CuPtSbS2 (space group Pnma), (013) surface by r²SCAN+rVV10 => specific surface energy 0.70 J/m²
orthorhombic Sr2GaGeP (space group Cmc2_1, No. 36) by HSE06 => density 4.30 g cm⁻³, energy relative to the most stable decomposition products 99 meV per atom
brownmillerite Sr2In2O5 (space group Ima2, No. 46) by r2SCAN => calculated Eg^dir 1.47 eV
orthorhombic Sr2Zn2Al (space group Immm, No. 71), (112) facet by r2SCAN => specific surface energy 0.72 J/m²
tetragonal Nb3Ga2 (space group P4/mbm, No. 127) by r²SCAN+rVV10 => calculated energy gap 0.00 eV
monoclinic K3MoCl6 (space group P2_1/c, No. 14), (001) facet by r²SCAN+U+rVV10 => specific surface energy 0.30 J/m²
tetragonal CdZn4O5 (space group I-4m2, No. 119) by HSE06+D3 => average volume per atom 12.4 Å^3/atom
tetragonal ThGeTe (space group I4/mmm, No. 139) by r²SCAN+rVV10 => average volume per atom 27.2 Å^3/atom
thortveitite-type Sc2Ge2O7 (space group C2/m), (110) surface by r2SCAN => specific surface energy 0.97 J/m²
rhombohedral NiGeO3 (space group R-3, No. 148) by HSE06 => magnetic moment per atom 0.00 μB/atom
TbCuAl2 (space group Cmcm) by r2SCAN => average volume per atom 18.1 Å^3/atom
tetragonal RaCd2V2O8 (space group I4_1/acd, No. 142) by a search for hops corrected in HSE06 (with a learned potential, which alone relaxed some or all structures) => HSE06 diffusion barrier for interstitial copper along the most favourable path 0.608 eV